First-principles data

According to HSE06, Ga_Al in α-aluminium oxide (R-3c, No. 167) (charge +1, spin 1/2, about C1 symmetry, nucleus: Ga with 5 O at 1.83 to 2.04 Å, part of the defect, 2.4 Å from the atom with the most spin) has a ⁶⁹Ga quadrupole coupling constant of 24.0 MHz, an electric field gradient asymmetry parameter of 0.17, a Voronoi atomic spin population ρ of 0.000 electrons, a s-orbital spin population in the atom's PAW sphere of -0.003 electrons, a PAW-sphere p spin population of the atom of -0.004 electrons and an integrated d spin density inside the atomic PAW sphere of 0.006 electrons.